DFT results

DFT-PBEsol predicts that the (20-27) symmetric tilt boundary about the [1-210] axis in hexagonal close-packed Ru (remark: not checked against measurements; a lower structure may exist; the work of separation may be too high; may not be converged; the cut leaves faces that lie above the crystal's plain ones) has a work of separation (W_sep) of 5.67 J m-2.
HSE06 on r2SCAN+rVV10 geometries gives an unsupported (001) nanosheet comprising 6 cationic layers of orthorhombic Pca21-HfO2 (polar axis ∥ c, HF coverage of 1 per 26 Å² cell on each face, face signs from as-cut P) (remark: not checked against measurements; the film left that phase as it relaxed, and what it became depends on the search) a surface excess energy per unit area relative to the parent crystal and gaseous HF at 0 K, averaged over both sides of 0.194 J m-2 and a relative energy ΔE taking the bulk m-phase (P21/c) and isolated HF at 0 K as zero of 125.3 meV per cation.
DFT-r2SCAN gives missing oxygen atom in an amorphous InGaZnO4 network quenched at 3 K/ps (168-atom model no. 7, E_F = E_CBM, chemical potential from ½O2) (remark: a learned potential made the glass; not checked against measurements) a min. E_f over sites (charge state +2) of 2.51 eV and a min. E_f over sites (charge state 0) of 2.57 eV.
transition-state theory on optB88-vdW//r2SCAN+rVV10 gives the reaction HfI4 → HfI3* + I* at a full inhibitor layer of (dimethylamino)trimethylsilane (bound by SiMe3(NMe2) → SiC5H14N* + ½ H2; 2.0 per nm²) on bare W(110) surface (10 Pa gas pressure, 1.48 nm² cell) (remark: not checked against measurements; from a constrained structure, not a true saddle; the inhibitors move aside, over an unknown barrier; the rate leaves out the wait in a deeper state, so may be far too fast; the top may be a constrained point on the way into the layer; with estimated vibrations) a log₁₀ of the net reaction rate per surface site (s⁻¹) at 150 °C, side reactions ignored of 1.8, a log₁₀ of the net reaction rate per surface site (s⁻¹) at 250 °C, side reactions ignored of -1.3 and a log₁₀ of the net reaction rate per surface site (s⁻¹) at 350 °C, side reactions ignored of -3.3.
RPBE on rescaled PBEsol geometries gives a (312)-oriented Mo surface [Im-3m, no. 229] (off-cut from (211), not reconstructed) (remark: not checked against measurements) a surface energy σ of 2.84 J m-2. In the lab, Mo (Im-3m) shows a mean surface energy of 1.96 J/m² (at melting point).
DFT-r2SCAN gives an O atom (bonded to 2 In, 1 Ga and 1 Zn; 3.28 Å from the defect) at interstitial H (charge -1; as a hydroxyl; nearest metals In at 2.3 Å, Zn at 2.5 Å, In at 2.6 Å, Zn at 2.8 Å and In at 2.9 Å) in In-Ga-Zn oxide (amorphous, 4:2:3 metal atomic ratio) (remark: such values missed their lab check; a learned potential made the glass; metals trap two of the electrons, and in HSE06 such forms are almost never as stable as charge +1; includes a lasting rearrangement of the glass; the sign means little, as η is near 1) a ¹⁷O quadrupolar coupling constant C_Q of -2.09 MHz and an asymmetry parameter of the nuclear quadrupole interaction of 0.93.
ωB97M-V//ωB97X-D3(BJ) gives gaseous Mn(OH)2⁺ (cation of: dihydroxomanganese) a multiplicity of the electronic ground state of 5.
DLPNO-CCSD(T)/CBS//B3LYP-D4 plus ωB97M-V/SMD solvation gives Si–N bond cleavage by aqueous HF2⁻ in the silicon nitride cluster model SiF3-NH2 (explicit solvation by 3 further H2O, 1 mol dm⁻³ etchant, by an associative mechanism) (remark: this method missed its lab check) a G(reactant complex) − G(separated reactants) at 25 °C of 30.5 kJ mol⁻¹, a G_rel of the 1st intermediate (adduct, T = 25 °C, referenced to separated reactants) of -19.3 kJ mol⁻¹, a Gibbs free energy of TS2 (2 H transfers) relative to the separated reactants at 25 °C of -3.4 kJ mol⁻¹, a Gibbs free energy of the second intermediate (adduct) relative to the separated reactants at 25 °C of -48.7 kJ mol⁻¹, a Gibbs energy ΔG of transition state 3 (silicon–oxygen bond formation) at 25 °C with respect to the reactants at infinite separation of -35.8 kJ mol⁻¹ and a Gibbs free energy change for forming the third intermediate (adduct) from the isolated reactants at 25 °C of -75.9 kJ mol⁻¹.
r2SCAN+rVV10 gives tetragonal (P42/nmc) Hf0.5Zr0.5O2 doped with 6.25 at.% Ge (cation basis) (epitaxially strained to the (111) plane of the polar phase at -1% biaxial strain, in its own lowest-energy orientation, single Hf15Zr15Ge2O64 SQS) (remark: the tetragonal cell is distorted, and is tetragonal only on average) a mean Ge charge state from Bader partitioning, positive for electron loss of 2.51 e, a mean Hf charge state from Bader partitioning, positive for electron loss of 2.73 e, a mean Zr charge state from Bader partitioning, positive for electron loss of 2.70 e and a mean O charge state from Bader partitioning, positive for electron loss of -1.35 e.
RPBE predicts that 4-atom ruthenium cluster on the (0001) surface of cobalt (most stable isomer lying flat on the surface) (remark: its magnetic state differs between methods) has a shortest Ru-Ru distance in the cluster of 2.37 Å, a shortest interatomic distance to Co in the surface of 2.43 Å, a sum of the Bader charges of the cluster atoms of -0.28 e, a Hirshfeld-partitioned net spin moment on the supported cluster of 2.4 Bohr magnetons and an adhesion energy relative to the free cluster frozen in its supported geometry (positive = bound) of 8.60 eV.
RPBE//r2SCAN+rVV10 predicts that the reaction InCH3(g) + NH2* → NH(InH(CH3))* (insertion in a surface bond) at a surface Ga atom on H-terminated GaN(0001) apart from the reaction site (0.75 ML H coverage, H on an adjacent Ga, 1.05 nm² surface cell) (remark: not checked against measurements; the surface rearranged as it relaxed) has an activation energy from the adsorbed state of 2.91 eV, a transition state energy with respect to the isolated reactants of 1.17 eV and a reverse activation energy of 1.69 eV.
RPBE predicts that Cr grain boundary diffusion along the Σ9 (221)[1-10] symmetric tilt boundary in fcc Au (remark: the same calculation in r2SCAN missed its lab check; may depend on the cell's width) has an E_m^[1-10] (Cr interstitial/interstitialcy) of 0.55 eV and an E_m^[11-4] (Cr interstitial/interstitialcy) of 0.55 eV.
DFT-HSE06 gives Mg replacing Cu (Mg_Cu) in Cu2O [Pn-3m, no. 224] (Δμ_i = 0 for all elements, relative to the elemental phases) (remark: not checked against measurements) a defect formation energy E^f for a mid-gap Fermi level of -1.41 eV, a favored charge state for the Fermi level at the gap center of 1 e, a formation energy (charge +1, Fermi level at VBM) of -2.42 eV and a formation energy (charge 0, Fermi level at VBM) of -0.83 eV.
DFT-HSE06 gives La replacing Mg (La_Mg) in MgZn7Se8 [F-43m, no. 216] (alloy with ordered site occupancies) (remark: this method missed its lab check) an upper limit of the stable charge-state range of 1 e and a lowest value of q among the stable charge states of 0.00 e.
RPBE-D3//r2SCAN+rVV10 gives InCl3 on beta-Si3N4 (0001) having 6.0 NH2/nm² plus 6.0 NH/nm² (non-dissociative adsorption, θ = 0.67 nm⁻²) (remark: not checked against measurements; counts from the monomer, though the vapour can be largely dimers) an adsorption energy, defined as E(adsorbate/surface) − E(surface) − E(free adsorbate) of -1.83 eV.
B2GP-PLYP-D3(BJ)//ωB97X-D3(BJ) predicts that the gas-phase dissociative electron attachment e⁻ + SnMe3(NEt2) → SnMe3⁻ + NEt2 (remark: not checked against measurements) has a thermochemical reaction threshold ΔE(0 K) of 1.18 eV.
DFT-r2SCAN predicts that an O atom (bonded to 3 In; 3.14 Å from the defect) at interstitial H (charge -1; as a hydroxyl; nearest metals Ga at 2.5 Å, Zn at 2.7 Å, In at 2.7 Å, Zn at 3.1 Å and In at 3.2 Å) in In-Ga-Zn oxide (amorphous, 4:1:1 metal atomic ratio) (remark: not checked against measurements; a learned potential made the glass; it may ionize in a larger cell; metals trap two of the electrons, and in HSE06 such forms are almost never as stable as charge +1; without the cell's charged background, about 0.2 eV higher per unit of positive charge; with the core hole its sign may differ) has an O 1s XPS binding energy shift (initial-state approximation) referenced to the mean of all O sites in the defect-free film of -0.15 eV and an O 1s binding energy shift in the initial-state approximation, relative to the same atom without the defect of 0.05 eV.
r2SCAN-D4/SMD//B3LYP-D4 predicts that the breaking of the silicon-hydrogen bond in SiH2(GeH3)-H (a molecular model of SiGe) by the F⁻ ion in water (explicit solvation by 3 further H2O, 1 mol dm⁻³ etchant, by an associative mechanism) (remark: this method missed its lab check) has a G(reactant complex) − G(separated reactants) at 25 °C of 33.3 kJ mol⁻¹, a relative Gibbs energy of TS1 (Si-F formation, 25 °C, separated reactants taken as zero) of 53.0 kJ mol⁻¹, a Gibbs energy of the addition intermediate at 25 °C measured from the isolated reactants of 44.0 kJ mol⁻¹, a ΔG‡ of TS2 (Si–H scission with H transfer, 25 °C) measured from the separated reactants of 98.6 kJ mol⁻¹ and a Gibbs free energy of the product complex relative to the separated reactants at 25 °C of -25.8 kJ mol⁻¹.
r2SCAN-D4//ωB97X-D3(BJ) gives the dissociative (e,2e) reaction of gas-phase TeH yielding Te⁺ and atomic H (remark: not checked against measurements) a thermochemical reaction threshold ΔE(0 K) of 11.78 eV.
ωB97M-V//ωB97X-D3(BJ) gives the product complex of the gas-phase silylation NiCp2 + SiH4 → Ni(SiH3)Cp + CpH (multiplicity = 3) (remark: not checked against measurements) a H − H(separated reactants) at 298 K of 106.3 kJ mol⁻¹.
transition-state theory on optB88-vdW//r2SCAN+rVV10 predicts that the reaction [C4H6O2]H* + RuO4 → [C4H6O2]ORuO2(OH)* at a full inhibitor layer of butanoic acid (bound by nPrCOOH + OH* → C4H7O2* + H2O; 0.7 per nm²) on methylated amorphous SiO2 (a model of SiOCH), with 2.8 Si-CH3 and 1.4 OH per nm² (1.45 nm² cell, gas at 10 Pa) (remark: not checked against measurements; one patch of a glass that a learned potential made; the product can fall back, so it assumes a further step that takes 1 s; the slab may have a lower form; with estimated vibrations) has a log₁₀ of the net reaction rate per surface site (s⁻¹) at 150 °C, side reactions ignored of -5.5, a log₁₀ of the net reaction rate per surface site (s⁻¹) at 250 °C, side reactions ignored of -5.8 and a log₁₀ of the net reaction rate per surface site (s⁻¹) at 350 °C, side reactions ignored of -6.9.
ωB97M-V/SMD//B3LYP-D4 with 12 explicit outer waters predicts that aqueous [Ga(C2H2O2S)(H2O)4]⁺ (octahedral, singlet, ligand bound by 1 carboxyl O and 1 thiol S; ligand, in any protonation state: thioglycolate) has an intrinsic atomic orbital charge summed over the explicit outer waters of 0.46 e.
r2SCAN+rVV10 gives a surface Ni atom (bonded to 6 Al and 4 Ni, and to Ti of the adsorbate; 0.1 Å below the adsorbate-free surface's top heavy atom) beside reacted TiI4 (split into I3Ti (on Ni) and I (on Al and Ni)) on NiAl(110) (clean surface) (surface coverage 1.08 nm⁻²) (remark: other products may be lower) a shortest Ni–Al bond length of 2.45 Å, a longest Ni–Al bond of 2.52 Å, a length of the shortest nickel–nickel bond of 2.79 Å, a max. Ni-Ni bond distance of 2.86 Å and a nickel–titanium bond distance to the adsorbate of 2.26 Å.
DFT-r2SCAN gives F on O's site next to interstitial H in alpha-Al2O3 [R-3c] (charge 0) a q_Bader(O) for one atom 2.7 Å from the defect center of -1.66 e, a q_Bader(O) for one atom 2.8 Å from the defect center of -1.67 e, an average net Bader charge of 3 oxygen atoms at a distance of 2.9 Å from the defect centre of -1.67 e, a q_Bader(O) for one atom 3.0 Å from the defect center of -1.67 e, a q_Bader(Al) for one atom 3.3 Å from the defect center of 2.51 e and a q_Bader(Al) for one atom 4.3 Å from the defect center of 2.51 e.
DFT-r2SCAN predicts that slip by 1/6[11-2] on the (111) plane in Pd [Fm-3m, no. 225] (in-plane biaxial strain of −2% (negative = compressive)) (remark: not checked against measurements) has an unstable stacking-fault energy, relaxed only along the normal of 194 mJ/m², a fractional slip displacement at the energy maximum, relaxed only along the plane normal of 0.6, an ideal shear strength (atoms relaxed only normal to the slip plane) of 3.27 GPa and a generalized stacking fault energy (GSFE) at the end of the slip path, relaxed only normal to the fault plane of 135 mJ/m².
RPBE//rev-vdW-DF2 gives the CH3C(CH)(CH3)NH2/Rh(111) adsorption system (remark: the same calculation in rev-vdW-DF2 missed its lab check) a formation energy taking CH4(g), NH3(g) and H2(g) as reference states of 3.91 eV.
scalar-relativistic MP2 gives an isolated pair of neutral F and S atoms (lowest electronic state found, head-on collision, by centre-of-mass energy) (remark: not checked against measurements) a r_min at 1000 eV of 0.343 Å and a r_min at 3000 eV of 0.2103 Å.
HISS predicts that near-interfacial V_O defect with one H atom added, a-Al2O3 on a-InGaZn4O7 (6.4 Å into the a-InGaZn4O7 from interface 1) (remark: one site in one model; the passivant doesn't stay bonded at the defect; includes a wider rearrangement of the stack; not checked against measurements) has a H binding energy at fixed charge state q = +1 (free-atom reference, positive = bound) of 3.84 eV and a binding energy of H relative to a free H atom (positive if bound), Fermi level at the CBM of amorphous InGaZn4O7 of 2.73 eV.
scalar-relativistic r2SCAN gives an isolated pair of neutral As atoms (lowest electronic state found, spin-unrestricted) a ⟨S**2⟩ at r = 0.25 Å of 0.00, a ⟨S**2⟩ at r = 0.3 Å of 2.00, a ⟨S**2⟩ at r = 0.35 Å of 2.01, a ⟨S**2⟩ at r = 0.4 Å of 2.01, a ⟨S**2⟩ at r = 0.45 Å of 2.00 and a ⟨S**2⟩ at r = 0.5 Å of 2.00.
rev-vdW-DF2 gives the reaction MoF3* → MoF2* + F* on Mo/N-terminated β-Mo2N(001) (remark: this method puts whole depositions too far uphill) a ΔE_r (each adsorbed species calculated separately) of 0.01 eV.
RPBE//rev-vdW-DF2 gives atomic N adsorbed on Co/Si-terminated CoSi(100) (remark: the same calculation in rev-vdW-DF2 missed its lab check) an E_f (vs. NH3(g), H2(g)) of 1.18 eV.
optB88-vdW//rev-vdW-DF2 predicts that CCCC adsorbed on Si-terminated Mo3Si(110) (remark: the same calculation in rev-vdW-DF2 missed its lab check) has an E_f (vs. CH4(g), H2(g)) of 7.06 eV.